Computed values

[optB88-vdW] AuNb3 (space group P4/mmm): density of states within about 0.2 eV of the Fermi energy = 0.952 states/eV per atom, average v_F = 3.697 10⁵ m/s
[PBEsol] GeMgTe2 (space group R-3m) (remark: doubtful): mean electronic dielectric constant ε_∞ = 19.28, isotropic average of the lattice thermal conductivity tensor at 300 K = 2.349 W/(m·K), phonon thermal conductivity perpendicular to the c-axis at 300 K = 2.375 W/(m·K), lattice contribution to the c-axis thermal conductivity at 300 K = 2.296 W/(m·K), average κ_L at 300 K (isotopically pure) = 2.379 W/(m·K), orientationally averaged refractive index in the long-wavelength limit = 4.391
[optB88-vdW] AsCTiW (space group P-6m2): volume = 13.5 Å^3/atom
[HSE06] BaZrPb2O6 (space group P4mm) (remark: without LO-TO splitting): highest phonon wavenumber at q = 0 (without LO–TO splitting) = 701 1/cm
[PBEsol] YTl2BiS4 (space group P2/m): volume = 25.7 Å^3/atom
[PET-OMat-S (machine-learned potential)] CuIrNi (space group I4mm) (remark: without LO-TO splitting): highest phonon wavenumber at q = 0 (without LO–TO splitting) = 250 1/cm
[PBEsol] BiGaIn2P2 (space group Cm) (remark: without LO-TO splitting): highest phonon wavenumber at q = 0 (without LO–TO splitting) = 336 1/cm
[r²SCAN] AgCuTi4Zr6 (space group I4/mmm): unit-cell parameter a = 4.395 Å, c-axis lattice parameter = 24.60 Å, mass per unit volume = 6.362 g/cm³, average nearest-neighbour interatomic distance = 2.986 Å
[r2SCAN+D3(BJ)-ATM] Ag3NaSe4Zr (space group P-43m), (111) in-plane biaxial strain of +2%, no out-of-plane cell relaxation: mean electronic dielectric constant ε_∞ = 5.071, orientationally averaged refractive index in the long-wavelength limit = 2.252
[MACE-MPA-0+D3(BJ) (machine-learned potential)] H2InS2Tl (space group P-1) (remark: doubtful: it relaxed to a cell whose proportions differ from the given one's by over 8%): G_H = 5.88 GPa, Hill-averaged Young's modulus = 15.55 GPa, Γ-point frequency of the computational cell's topmost phonon branch = 4162 1/cm, VRH Poisson's ratio = 0.323
[r²SCAN] LaO8Ta2Y (space group P2), -1.2% (001) biaxial strain: strain energy E_s = 2.924 meV per atom, average in-plane stress (σ_xx + σ_yy)/2 (tensile > 0) = -3.054 GPa
[WC] AlInK2Te4 (space group I-42m): enthalpy of formation = -0.72 eV per atom